Simulation summary

With DFT (PBEsol), we obtain for the band of the bend of OH bonded to Si (mixed with the Si-O stretch of OH bonded to Si; motion of the slab's own bonds; the 2nd highest in wavenumber of 3 such; one mode per cell) at the reacting site before the step O-H* + O-Si(nPr)Cl2* → (O)2Si(nPr)Cl* + HCl (earlier: Si(nPr)Cl3 binds at O-H and loses Cl as HCl) on a-SiO₂ with 4.1 surface OH sites per nm² (slab model with a cell area of 1.5 nm²) (remark: not checked against measurements; one small patch, and a learned potential made the glass; rough, from few k-points) an infrared intensity (per cell, summed over both in-plane directions) of 92 km/mol.